Simulation summary

| Formula | Symmetry | Theory | Single-crystal elastic constant C44 [GPa] | Single-crystal elastic constant C55 [GPa] | Single-crystal elastic constant C66 [GPa] | Single-crystal elastic constant C15 [GPa] | Single-crystal elastic constant C25 [GPa] | Single-crystal elastic constant C35 [GPa] |
|---|---|---|---|---|---|---|---|---|
| Cu2Al2SeS3 | C2 | DFT-r2SCAN | 48.4 | 32.3 | 50.4 | -12.3 | 1.3 | 14.8 |